Computed values

According to GGA-PBEsol, tetragonal Fe2WCSn (P4/mmm, no. 123) (ε_biax = +2% in the (001) plane, all other strains zero) has a mean nearest-neighbour (NN) spacing of 2.179 Å, a minimum first-shell coordination distance d_min of C of 2.003 Å and a longest center-to-vertex distance in the C coordination polyhedron of 2.051 Å.
According to r²SCAN, tetragonal CrNi2Al3 (P4/mmm, no. 123) (ε_biax = +2% in the (001) plane, all other strains zero) (remark: not the ground state) has a mean nearest-neighbour (NN) spacing of 2.543 Å, a minimum first-shell coordination distance d_min of Cr of 2.663 Å and a longest center-to-vertex distance in the Cr coordination polyhedron of 3.076 Å.
According to r²SCAN, orthorhombic Hf6Co4Cu5Au (Amm2, no. 38) (-2.4% [001] uniaxial strain, lateral dimensions fixed) has a mean nearest-neighbour (NN) spacing of 2.537 Å, a minimum first-shell coordination distance d_min of Hf of 2.530 Å and a longest center-to-vertex distance in the Hf coordination polyhedron of 2.585 Å.
According to GGA-PBEsol, monoclinic Ni2Fe (P2/m, no. 10) (+1.8% [010]/[001] shear strain) has a mean nearest-neighbour (NN) spacing of 2.439 Å, a minimum first-shell coordination distance d_min of Ni of 2.438 Å and a longest center-to-vertex distance in the Ni coordination polyhedron of 2.507 Å.
At the HSE level, rhombohedral AcCd2BiO6 (R3, no. 146) (ε_biax = -3.6% in the (0001) plane, all other strains zero) shows a mean nearest-neighbour (NN) spacing of 2.125 Å, a minimum first-shell coordination distance d_min of Ac of 2.360 Å and a longest center-to-vertex distance in the Ac coordination polyhedron of 2.550 Å.
According to r²SCAN, W3Ti2Si2C7 (R3m) (+2% uniaxial strain along [0001], other dimensions held) has a mean nearest-neighbour (NN) spacing of 1.981 Å, a minimum first-shell coordination distance d_min of Ti of 1.992 Å and a longest center-to-vertex distance in the Ti coordination polyhedron of 2.195 Å.
According to HSE, MgCd3S3Se (Pmmm) (+1.5% biaxial strain in the (100) plane, other dimensions held) has a mean nearest-neighbour (NN) spacing of 2.729 Å, a minimum first-shell coordination distance d_min of S of 2.715 Å and a longest center-to-vertex distance in the S coordination polyhedron of 2.789 Å.
At the r²SCAN level, orthorhombic InAl3PBi3 (Pmm2, no. 25) (at the lattice parameters of InGa3PBi3) shows a mean nearest-neighbour (NN) spacing of 2.611 Å.
At the r²SCAN level, tetragonal Sc4In3N7 (I4/mmm, no. 139) (ε_biax = +1% in the (001) plane, all other strains zero) shows a mean nearest-neighbour (NN) spacing of 2.251 Å, a minimum first-shell coordination distance d_min of Sc of 2.209 Å and a longest center-to-vertex distance in the Sc coordination polyhedron of 2.311 Å.
At the r²SCAN level, A15 Nb3Au (ε_biax = -3.6% in the (001) plane, all other strains zero) shows a mean nearest-neighbour (NN) spacing of 2.598 Å, a minimum first-shell coordination distance d_min of Au of 2.816 Å and a longest center-to-vertex distance in the Au coordination polyhedron of 2.888 Å.
According to r²SCAN, tetragonal La2ZnSb4 (P-4m2, no. 115) (at the lattice parameters of Y2ZnSb4) has a mean nearest-neighbour (NN) spacing of 2.893 Å and an average La-site bond length (10 nearest neighbors) of 3.266 Å.
According to r²SCAN, rhombohedral ordered Pb3Ge1.5Si2.5 (R3m, no. 160) (at the lattice parameters of Sn6Ge3Si5) has a mean nearest-neighbour (NN) spacing of 2.517 Å and an average Pb-site bond length (4 nearest neighbors) of 2.704 Å.
At the r²SCAN level, tetragonal Pd8CuAuIn6 (I4/mmm, no. 139) (-1.5% [100] uniaxial strain, lateral dimensions fixed) shows a mean nearest-neighbour (NN) spacing of 2.758 Å, a minimum first-shell coordination distance d_min of Au of 2.729 Å and a longest center-to-vertex distance in the Au coordination polyhedron of 3.250 Å.
According to r²SCAN+rVV10, Hf2SnSe6 (C2/m) (+1.8% shear strain between [010] and [100]) has a mean nearest-neighbour (NN) spacing of 2.653 Å, a minimum first-shell coordination distance d_min of Hf of 2.636 Å and a longest center-to-vertex distance in the Hf coordination polyhedron of 2.736 Å.
According to rev-vdW-DF2, triclinic elemental nitrogen (P-1, no. 2) (+1.5% [010] uniaxial strain, lateral dimensions fixed) has a mean nearest-neighbour (NN) spacing of 1.111 Å, a minimum first-shell coordination distance d_min of N of 1.111 Å and a longest center-to-vertex distance in the N coordination polyhedron of 1.111 Å.
According to GGA-PBEsol, tetragonal CaAg6Sn2 (P4/mmm, no. 123) (at the lattice parameters of SrAg6Sn2) has a mean nearest-neighbour (NN) spacing of 2.849 Å and an average Ca-site bond length (16 nearest neighbors) of 3.614 Å.
At the r²SCAN level, Be4FeGe (F-43m) (on the lattice of Be4FeSi) shows a mean nearest-neighbour (NN) spacing of 2.161 Å and an average Ge-site bond length (16 nearest neighbors) of 2.438 Å.
According to r²SCAN, trigonal Ga2SbNAs2 (P3m1, no. 156) (at the lattice parameters of Ga2AlNAs2) has a mean nearest-neighbour (NN) spacing of 2.211 Å.
At the r²SCAN+rVV10 level, Mn2CoS2O4 (Cm) (+1.6% uniaxial strain along [010], other dimensions held) shows a mean nearest-neighbour (NN) spacing of 1.978 Å, a minimum first-shell coordination distance d_min of Co of 1.888 Å and a longest center-to-vertex distance in the Co coordination polyhedron of 1.907 Å.
According to GGA-PBEsol, trigonal WCrSi4C6 (P3m1, no. 156) (ε_biax = +2.4% in the (0001) plane, all other strains zero) has a mean nearest-neighbour (NN) spacing of 1.934 Å, a minimum first-shell coordination distance d_min of Si of 1.910 Å and a longest center-to-vertex distance in the Si coordination polyhedron of 1.956 Å.
According to r²SCAN, AlBPSb (Pm) (-3% biaxial strain in the (001) plane, other dimensions held) has a mean nearest-neighbour (NN) spacing of 2.135 Å, a minimum first-shell coordination distance d_min of B of 1.938 Å and a longest center-to-vertex distance in the B coordination polyhedron of 2.271 Å.
According to r²SCAN, tetragonal Ta3Pt2 (I4/mmm, no. 139) (at the lattice parameters of Ta3Au2) has a mean nearest-neighbour (NN) spacing of 2.768 Å and an average Pt-site bond length (14 nearest neighbors) of 3.011 Å.
At the HSE level, 2H-zinc monosulfide (+2.4% [1-100]/[11-20] shear strain) shows a mean nearest-neighbour (NN) spacing of 2.344 Å, a minimum first-shell coordination distance d_min of Zn of 2.344 Å and a longest center-to-vertex distance in the Zn coordination polyhedron of 2.354 Å.
According to r²SCAN, cubic HfRuFeGe (F-43m, no. 216) (at the lattice parameters of TiRuFeGe) has a mean nearest-neighbour (NN) spacing of 2.560 Å and an average Hf-site bond length (8 nearest neighbors) of 2.560 Å.
According to GGA-PBEsol, rhombohedral CdHfF6 (R-3, no. 148) (at the lattice parameters of CoHfF6) has a mean nearest-neighbour (NN) spacing of 2.017 Å and an average Cd-site bond length (6 nearest neighbors) of 2.209 Å.
According to r²SCAN, orthorhombic BaLuAgS3 (Cmcm, no. 63) (ε_biax = +1% in the (001) plane, all other strains zero) has a mean nearest-neighbour (NN) spacing of 2.648 Å, a minimum first-shell coordination distance d_min of Ag of 2.485 Å and a longest center-to-vertex distance in the Ag coordination polyhedron of 2.536 Å.
According to r²SCAN, trigonal Ti3TaAl2C2 (P-3m1, no. 164) (at the lattice parameters of Hf3TaAl2C2) has a mean nearest-neighbour (NN) spacing of 2.394 Å and an average Ti-site bond length (3 nearest neighbors) of 2.177 Å.
According to GGA-PBEsol, rhombohedral gallium monophosphide (R-3m, no. 166) (+4.5% [11-20]/[1-100] shear strain) has a mean nearest-neighbour (NN) spacing of 2.277 Å, a minimum first-shell coordination distance d_min of P of 2.203 Å and a longest center-to-vertex distance in the P coordination polyhedron of 2.388 Å.
At the GGA-PBEsol level, cubic RuIrCuZn (F-43m, no. 216) (at the lattice parameters of FeIrCuZn) shows a mean nearest-neighbour (NN) spacing of 2.545 Å and an average Ru-site bond length (8 nearest neighbors) of 2.545 Å.
According to r²SCAN, kotulskite (palladium monotelluride) (P63/mmc, no. 194) (+2.25% [1-100]/[0001] shear strain) has a mean nearest-neighbour (NN) spacing of 2.785 Å, a minimum first-shell coordination distance d_min of Te of 2.782 Å and a longest center-to-vertex distance in the Te coordination polyhedron of 2.838 Å.
According to r²SCAN+D3(BJ), GeP2O6F2 (P-3) (on the lattice of SnP2O6F2) has a mean nearest-neighbour (NN) spacing of 1.552 Å and an average Ge-site bond length (6 nearest neighbors) of 1.877 Å.
According to r²SCAN+D3(BJ), HfZr2PtS8 (P2/m) (on the lattice of HfZr2PtSe8) has a mean nearest-neighbour (NN) spacing of 2.513 Å and an average S-site bond length (3 nearest neighbors) of 2.546 Å.